Formula & System & Functional & Remark & Harmonic wavenumber (intensity-weighted mean) [cm-1] \\
\hline
amorphous SiO$_{2}$ with 4.1 OH/nm² & band of the C-C stretch of CH3 bonded to C (mixed with the N-C stretch of CH2 bonded to C and N; the lower in wavenumber of 2 such; 2 modes per cell) at the reacting site after the step O-H* + O-Hf(NEtMe)3* → (O)2Hf(NEtMe)2* + HNEtMe (earlier: Hf(NEtMe)4 binds at O-H and loses NEtMe as HNEtMe), lateral cell size 1.5 nm² & rev-vdW-DF2 & such values missed their lab check in r2SCAN+rVV10; one small patch, and a learned potential made the glass; the product may have lower forms & 876 \\